Formula  Case  Method  Remark  Result
Cu(111)/Mo(110)/Cu(111) heterostructure (fcc/bcc/fcc, 4 atomic planes of Mo)  listed from the bottom up, matched at 10:8:10 surface cells, strained by up to 1.1%, each crystal's close-packed rows turned from the last one's by 6° then 6°, the two leads aligned  r2SCAN meta-GGA  an idealized interface  net sheet charge density of the lower Cu (Bader partitioning) -2.2 e/nm²; Bader charge per area on the Mo (positive = electron loss) 4.5 e/nm²; top Cu net Bader charge per unit interface area -2.2 e/nm²
gas-phase reaction CH3C(O)CHO → CH3CO + HCO  -  rev-vdW-DF2//PBE0-D3(BJ)  not checked against measurements  reaction enthalpy at 298 K 286.5 kJ mol⁻¹
layered hexagonal (held flat) GaN with Zn on 12.5% of the cation sites and Mo on 4.17% of the cation sites  stress-free, one quasi-random Ga40Zn6Mo2N48 cell  r2SCAN+rVV10  -  effective number of nearest neighbors of Ga 3.6; average first-shell bond length of Ga 1.942 angstrom; effective number of nearest neighbors of Zn 3.5; average first-shell bond length of Zn 2.001 angstrom; effective number of nearest neighbors of Mo 3.6; average first-shell bond length of Mo 1.875 angstrom
clean (001) surface of C54-TiSi₂  tetrakis(dimethylamido)hafnium adsorbed on a full inhibitor layer of pyridine (bound by pyridine → C5H4N* + H*; 3.8 per nm²), less one molecule per cell,, 1.57 nm² cell, gas at 10 Pa  transition-state theory on optB88-vdW//r2SCAN+rVV10  not checked against measurements; the slab has a lower form; with estimated vibrations  log10 of the equilibrium fractional coverage by the intact molecule at 250 °C, ignoring reactions -4.9
bixbyite Dy₂O₃  As on the Dy site, on the 8a site with 6 O neighbours at a mean 2.28 Å  r2SCAN with HSE06 band edges  -  zero-phonon line for hole capture in charge state -2 3.94 eV; E_rel (h⁺ capture at q = -2) 1.07 eV; mean phonon energy of the q → q + 1 hole-capture transition with q = -2 45 meV; lower bound on the HR factor for hole capture at charge -2 23.9; classical barrier for nonradiative hole capture in charge state -2 1.93 eV; full width at half maximum of the emission band at room temperature for hole capture at charge -2 0.62 eV
amorphous indium-zinc oxide (1:3 In:Zn)  O atom (bonded to 1 In and 3 Zn; 3.50 Å from the defect) at an O vacancy (charge 0; the missing O was bonded to 2 In and 2 Zn; nearest metals Zn at 1.6 Å, In at 2.0 Å, Zn at 2.2 Å, In at 2.6 Å and Zn at 2.7 Å)  r2SCAN meta-GGA  not checked against measurements; a learned potential made the glass; it may ionize in a larger cell; with the core hole its sign may differ  initial-state oxygen 1s core-electron binding energy minus its mean value in the film without defects -0.14 eV; ΔEB(O 1s, initial state) with respect to the same site in the defect-free cell -0.05 eV
α-cristobalite SiO₂(101) slab with single (Q3) silanols at a coverage of 4.9 nm⁻²  C atom (in C4H10AlO4; bonded to 2 O and 2 C) of the adsorbed product of the step O-AlMe(OiPr)* + O3 → O-AlMe(OCMe2-OOOH)* (earlier: AlMe2(OiPr) monomer binds at O-H and loses Me as CH4), coverage 0.61 per nm²  r2SCAN ΔSCF on r2SCAN+rVV10 geometries  not checked against measurements; the product may have lower forms  C 1s binding energy shift relative to C bonded to H, O and 2 C in gas-phase AlMe2(OiPr) 1.39 eV; initial-state part of the C 1s shift (relative to C bonded to H, O and 2 C in gaseous AlMe2(OiPr)) 2.15 eV; final-state (screening) part of the C 1s shift (relative to C bonded to H, O and 2 C in gaseous AlMe2(OiPr)) -0.76 eV
bare TiN(100)  reaction MoCl5 → MoCl4* + Cl* at a full inhibitor layer of ethanol (bound by EtOH → C2H5O* + ½ H2; 6.7 per nm²), less one molecule per cell,, 1.78 nm² cell  r2SCAN+rVV10  not checked against measurements; from a constrained structure, not a true saddle  energy of the transition state with respect to the separated reactants -2.11 eV; activation energy from the adsorbed state 0.99 eV; change in transition-state energy on inhibition, inhibited minus uninhibited, most favourable site on each surface 3.52 eV
layered hexagonal (held flat) Al0.67Sc0.33N with Ti on 6.25% of the cation sites and compensating vacancies on 2.08% of the cation sites  stress-free, one quasi-random Al28Sc16Ti3N48 cell  r2SCAN+rVV10  -  effective number of nearest neighbors of Al 4.5; average first-shell bond length of Al 1.974 angstrom; effective number of nearest neighbors of Sc 4.8; average first-shell bond length of Sc 2.109 angstrom; effective number of nearest neighbors of Ti 4.7; average first-shell bond length of Ti 1.985 angstrom
the aqueous cleavage of the Si-O bond of Si(CH3)-O at a corner of the cage Si4O6, whose other corners bear H (a cluster model of a low-k organosilicate) by acid hydrolysis with H3O⁺  3 further explicit waters, etchant at 1 mol/L, an alternative to the lowest path found, associative path  ωB97M-V/C-PCM//B3LYP-D4  this method missed its lab check; probably too high, as the hydronium must stay beside the bond  effective activation Gibbs energy at 25 °C (maximum rise above the lowest preceding minimum, reactants included) 93.6 kJ mol⁻¹
reaction MoCp(CO)2(NO)(g) → Mo(s) + 1/2 C2H4(g) + C2H2(g) + HCN(g) + 3 CO(g)  -  rev-vdW-DF2  this method missed its lab check, putting depositions too far uphill  ΔEel for the reaction 5.37 eV; ΔG_rxn (200 °C, each gas at 1 bar) 1.66 eV; ΔG_rxn (300 °C, each gas at 1 bar) 0.96 eV; ΔG_rxn (400 °C, each gas at 1 bar) 0.27 eV
interstitial-type H defect near the boundary of non-crystalline Al₂O₃ on non-crystalline InGaZn₄O₇  3.9 Å into the amorphous InGaZn4O7 from interface 2, bonded to 1 O at charge +1, bonded to 1 In + 1 Zn at charge -1  TASK  one site in one model; one charge is only metastable; includes a wider rearrangement of the stack; its depth differs with its charge; the same calculation in HSE06 missed its lab check  thermodynamic transition level ε(+1/0) relative to the valence band maximum of amorphous InGaZn₄O₇ 4.01 eV